Simulation summary

Formula	System	Method	Remark	ΔE_ZPE‡ (forward, H) [eV]	Zero-point energy contribution to the forward reaction barrier for deuterium [eV]	Zero-point vibrational energy correction to the reverse activation barrier, ordinary hydrogen (¹H) [eV]	ΔE_ZPE,rev (D) [eV]	ZPE correction to the reaction energy (H) [eV]	ZPE correction to ΔE_rxn with D in place of H [eV]
near-interface regular oxygen atom, a-HfO2 on a-InGaZnO4	4.1 Å into the amorphous InGaZnO4 from interface 2, total charge +1, reaction: O-H → H on another O, sought towards the channel's middle	r²SCAN	one path at one site in one model; the end is hardly a minimum; the products have a lower arrangement; only H's modes are counted, with one too many at the saddle; not checked against measurements	-0.070	-0.050	-0.044	-0.031	-0.026	-0.018
a Si dangling bond (backed by two C and one N) near the interface of nitrided SiO2 on 4H-SiC(11-20)	0.6 Å into the 4H-SiC from interface 2, total charge -1, reaction: Si-H + H in a bond of the channel → bare Si + H2	r²SCAN	one path at one site in one model; the bonds that change differ from those named; only H's modes are counted, with one too many at the saddle; the same calculation in HSE06 missed its lab check	-0.065	-0.046	-0.017	-0.012	-0.048	-0.034
regular Al-O bond near the interface of Al2O3 on Ga-terminated GaAs(001)	1.2 Å into the amorphous Al2O3 from interface 1, the upper cation-terminated (001) face of GaAs against Al2O3, total charge 0, reaction: Al-O + HF → Al-F + H-O	r²SCAN	one path at one site in one model; the bonds that change differ from those named; may include a change elsewhere in the stack; the start is hardly a minimum; only H's modes are counted; not checked against measurements	-0.031	-0.022	-0.050	-0.036	0.020	0.014
intact In–O bond near the amorphous HfO2/amorphous In2O3 interface	1.1 Å into the amorphous In2O3 from interface 2, total charge 0, reaction: In-O + H2 → In-H + H-O	r²SCAN	one path at one site in one model; an end point may not be fully relaxed; only H's modes are counted; not checked against measurements	-0.064	-0.045	-0.136	-0.096	0.072	0.051
undercoordinated Si atom with one dangling bond and one bond each to Ge, O and Si in the vicinity of the interface of SiO2 with strained Si0.5Ge0.5(001) lattice-matched to Si	0.7 Å into the Si0.5Ge0.5 from interface 2, total charge +1, reaction: among the atoms of Si-H + H on an anion, a step that breaks O-H and forms H-H	r²SCAN	one path at one site in one model; a more direct path may be much lower; only H's modes are counted; the same calculation in HSE06 missed its lab check	-0.100	-0.071	-0.007	-0.005	-0.094	-0.066
•Ge≡Ge3 defect near the GeO2/Ge(001) interface	1.5 Å into the Ge from interface 2, total charge +1, reaction: Ge-H → bare Ge + H in a nearby bond	r²SCAN	one path at one site in one model; more than one step, with one saddle converged; the products have a lower arrangement; a carrier stays in the bands, so the reacting atoms have another charge; only H's modes are counted; not checked against measurements	-0.069	-0.049	-0.027	-0.019	-0.042	-0.030
regular O atom near the interface of an amorphous Al2O3 film on a bixbyite In2O3(001) surface	3.0 Å into the amorphous Al2O3 from interface 1, total charge +1, reaction: O-H → H on another O, sought towards the channel's middle	r²SCAN	one path at one site in one model; only H's modes are counted, with one too many at the saddle; not checked against measurements	-0.094	-0.066	-0.084	-0.059	-0.010	-0.007
intact Si–O bond near the amorphous HfO2/amorphous SiO2 interface	1.3 Å into the amorphous SiO2 from interface 1, total charge 0, reaction: Si-O + H2 → Si-H + H-O	r²SCAN	one path at one site in one model; the products have a lower arrangement; only H's modes are counted; not checked against measurements	0.096	0.068	-0.140	-0.099	0.236	0.167
•Si≡Si3 defect near the HfO2/Si(001) interface	0.6 Å into the Si from interface 1, the upper (001) face of Si against HfO2, total charge 0, reaction: Si• + H2O → Si-OH + H	r²SCAN	one path at one site in one model; the released atom ends up bonded, not free; an end point may not be fully relaxed; more than one step, with one saddle converged; only H's modes are counted; not checked against measurements	-0.211	-0.149	-0.076	-0.054	-0.135	-0.095
trivalent silicon defect (neighbors: 2 Ge + 1 Si) near the interface of Si-lattice-matched strained Si0.75Ge0.25(001) with a HfO2-on-SiO2 dielectric	0.6 Å into the Si0.75Ge0.25 from interface 4, the lower (001) face of Si0.75Ge0.25 against SiO2, total charge 0, reaction: Si-H → bare Si + H in a nearby bond	r²SCAN	one path at one site in one model; only H's modes are counted; the same calculation in HSE06 missed its lab check	-0.068	-0.048	-0.076	-0.054	0.008	0.006
near-interface V_S, amorphous SiO2 on 1L MoS2	1.5 Å into the monolayer MoS2 from interface 1, total charge +1, reaction: H in the S vacancy → the vacancy + H on a nearby anion	r²SCAN+rVV10	one path at one site in one model; may include a change elsewhere in the stack; only H's modes are counted; not checked against measurements	0.013	0.009	-0.119	-0.084	0.132	0.093
N dangling bond bonded to three Ga, close to the interface of Si3N4 on polar Al0.25Ga0.75N faces	0.9 Å into the Al0.25Ga0.75N from interface 2, the N face, (000-1), of Al0.25Ga0.75N against Si3N4, total charge 0, reaction: N• + H2 → N-H + H	r²SCAN	one path at one site in one model; the released atom ends up bonded, not free; the start is hardly a minimum; only H's modes are counted; not checked against measurements	-0.042	-0.029	-0.141	-0.100	0.099	0.070
N3≡Ga• dangling bond near the Al2O3/Al0.25Ga0.75N(0001) interface	0.9 Å into the Al0.25Ga0.75N from interface 1, the Ga face, (0001), of Al0.25Ga0.75N against Al2O3, total charge 0, reaction: Ga• + H2 → Ga-H + H	r²SCAN	one path at one site in one model; only H's modes are counted; not checked against measurements	-0.155	-0.110	0.008	0.006	-0.164	-0.116
Si dangling-bond defect of the N_2O≡Si type near the interface of Si2N2O on Si(001)	3.4 Å into the amorphous Si2N2O from interface 2, total charge 0, reaction: Si• + NH3 → Si-NH2 + H	r²SCAN	one path at one site in one model; the bonds that change differ from those named; the released atom ends up bonded, not free; only H's modes are counted; not checked against measurements	-0.254	-0.180	-0.104	-0.073	-0.150	-0.106
near-interface oxygen vacancy in a-HfO2/a-In3GaZn2O8	2.8 Å into the amorphous In3GaZn2O8 from interface 2, total charge +2, reaction: H in the O vacancy + H on a nearby anion → the vacancy + H2	r²SCAN	one path at one site in one model; the reactants have a lower arrangement; only H's modes are counted, with one too many at the saddle; not checked against measurements	-0.077	-0.055	-0.019	-0.014	-0.058	-0.041
dangling bond of N3≡Si• type near the Si3N4 interface with both polar faces of GaN	1.0 Å into the amorphous Si3N4 from interface 2, the N face, (000-1), of GaN against Si3N4, total charge +1, reaction: Si-H + H on an anion → bare Si + H2	r²SCAN	one path at one site in one model; the bonds that change differ from those named; only H's modes are counted, with one too many at the saddle; not checked against measurements	-0.135	-0.096	0.038	0.027	-0.173	-0.123
a Si dangling bond (backed by three Si) near the interface of HfSiO4 on Si(001)	0.5 Å into the Si from interface 2, the lower (001) face of Si against HfSiO4, total charge +1, reaction: Si-H + H in a bond of the channel → bare Si + H2	r²SCAN	one path at one site in one model; the H2 is bound to the site; only H's modes are counted; the same calculation in HSE06 missed its lab check	-0.071	-0.050	-0.039	-0.028	-0.032	-0.022
near-interface oxygen vacancy in a-ZrO2/a-SiO2	0.3 Å into the amorphous ZrO2 from interface 1, total charge +1, reaction: H in the O vacancy → the vacancy + H on a nearby anion	r²SCAN	one path at one site in one model; may include a change elsewhere in the stack; only H's modes are counted; not checked against measurements	-0.081	-0.057	-0.129	-0.091	0.048	0.034
near-interface regular oxygen atom, a-Al2O3 on a-InGaZnO4	1.5 Å into the amorphous InGaZnO4 from interface 1, total charge +1, reaction: O-H → H on another O, sought towards the channel's middle	r²SCAN	one path at one site in one model; only H's modes are counted; not checked against measurements	-0.139	-0.098	-0.139	-0.099	0.001	0.000
a Ge dangling bond (backed by three Ge) near the interface of Al2O3 on Ge(001)	0.7 Å into the Ge from interface 1, the upper (001) face of Ge against Al2O3, total charge +1, reaction: Ge-H → bare Ge + H in a nearby bond	r²SCAN	one path at one site in one model; the bonds that change differ from those named; an end point may not be fully relaxed; more than one step, with one saddle converged; the path dips below its start; only H's modes are counted, with one too many at the saddle; not checked against measurements	-0.011	-0.008	-0.010	-0.007	-0.001	-0.001
an As dangling bond (backed by one Al, one Ga and one In) near the interface of Al2O3 on As-terminated In0.5Ga0.5As(001)	1.0 Å into the In0.5Ga0.5As from interface 2, the lower As-terminated (001) face of In0.5Ga0.5As against Al2O3, total charge 0, reaction: As-H + HF → As-F + H2	r²SCAN	one path at one site in one model; an end point may not be fully relaxed; more than one step, with one saddle converged; the path dips below its start; only H's modes are counted, with one too many at the saddle; not checked against measurements	-0.055	-0.039	-0.007	-0.005	-0.048	-0.034
near-interface regular oxygen atom, a-HfO2 on a-InGaZn4O7	1.8 Å into the amorphous HfO2 from interface 1, total charge +1, reaction: O-H → H on another O, sought towards the channel's middle	r²SCAN	one path at one site in one model; only H's modes are counted, with one too many at the saddle; not checked against measurements	-0.036	-0.026	-0.029	-0.021	-0.007	-0.005
vacant O site near the boundary between non-crystalline SiO2 and non-crystalline InGaZnO4 (model 2)	3.4 Å into the amorphous InGaZnO4 from interface 2, total charge +2, reaction: H in the O vacancy + H on a nearby anion → the vacancy + H2	r²SCAN	one path at one site in one model; the end is hardly a minimum; the products have a lower arrangement; only H's modes are counted, with one too many at the saddle; not checked against measurements	-0.105	-0.074	0.000	0.000	-0.105	-0.074
dangling bond on a Si atom back-bonded to three O atoms near the interface between nitrided SiO2 and Si(110)	6.1 Å into the amorphous SiO2 from interface 1, total charge 0, reaction: Si• + H2 → Si-H + H	r²SCAN	one path at one site in one model; only H's modes are counted; the same calculation in HSE06 missed its lab check	-0.115	-0.081	-0.059	-0.042	-0.056	-0.040
near-interface regular oxygen atom, a-Al2O3 on a-InGa3Zn2O8	1.6 Å into the amorphous InGa3Zn2O8 from interface 2, total charge +1, reaction: O-H → H on another O, sought towards the channel's middle	r²SCAN	one path at one site in one model; the products have a lower arrangement; only H's modes are counted; not checked against measurements	-0.148	-0.105	-0.119	-0.084	-0.029	-0.021
nitrogen vacancy near the Al2O3/GaN(0001) interface	1.5 Å into the GaN from interface 1, the Ga face, (0001), of GaN against Al2O3, total charge +1, reaction: the N vacancy + H2 → 2 H on its cations	r²SCAN	one path at one site in one model; only H's modes are counted; not checked against measurements	-0.088	-0.063	-0.037	-0.026	-0.052	-0.037
near-interface V_O, amorphous Al2O3 on 1L WSe2	1.7 Å into the amorphous Al2O3 from interface 1, total charge +1, reaction: H in the O vacancy → the vacancy + H on a nearby anion	r²SCAN+rVV10	one path at one site in one model; may include a change elsewhere in the stack; only H's modes are counted; not checked against measurements	-0.090	-0.063	-0.175	-0.124	0.085	0.060
regular bond between two silicon atoms near the Si(001)/Si4O5N2 interface	1.0 Å into the Si from interface 1, total charge 0, reaction: Si-Si + H2O → Si-OH + H-Si	r²SCAN	one path at one site in one model; only H's modes are counted; not checked against measurements	-0.171	-0.121	-0.072	-0.051	-0.099	-0.070
SiO2 on Si0.75Ge0.25(110) pseudomorphic to Si	Si dangling bond (backed by three Si, a centre of the Pb family) near the interface, 0.7 Å into the Si0.75Ge0.25 from interface 2, total charge 0, reaction: Si• + H2 → Si-H + H	r²SCAN	one path at one site in one model; the released atom ends up bonded, not free; only H's modes are counted; the same calculation in HSE06 missed its lab check	-0.146	-0.103	-0.122	-0.086	-0.024	-0.017
near-interface V_O, SiO2 on the polar faces of Al0.25Ga0.75N	1.0 Å into the amorphous SiO2 from interface 1, the metal face, (0001), of Al0.25Ga0.75N against SiO2, total charge +1, reaction: H in the O vacancy → the vacancy + H on a nearby anion	r²SCAN	one path at one site in one model; only H's modes are counted; not checked against measurements	-0.073	-0.052	-0.144	-0.102	0.071	0.050
near-interface regular oxygen atom, a-Al2O3 on a-In3GaZn2O8	6.7 Å into the amorphous In3GaZn2O8 from interface 2, total charge +1, reaction: O-H → H on another O, sought towards the channel's middle	r²SCAN	one path at one site in one model; only H's modes are counted; not checked against measurements	-0.144	-0.102	-0.137	-0.097	-0.008	-0.005
dangling bond on an In atom bonded to two As and one O, close to the interface of In-terminated InAs(001) with HfO2	0.3 Å into the InAs from interface 1, the upper cation-terminated (001) face of InAs against HfO2, total charge 0, reaction: In• + H2 → In-H + H	r²SCAN	one path at one site in one model; the released atom ends up bonded, not free; an end point may not be fully relaxed; the path dips below its end; only H's modes are counted; not checked against measurements	-0.125	-0.089	-0.060	-0.042	-0.066	-0.046